{"compound": "half-Heusler TaRuSb", "method": "hybrid DFT (HSE06)", "calculated E_gap [eV]": 1.29}
{"compound": "Sc4Zr7Pb2B20", "space_group": "P-6m2", "method": "DFT (r2SCAN)", "calculated E_gap [eV]": 0.00}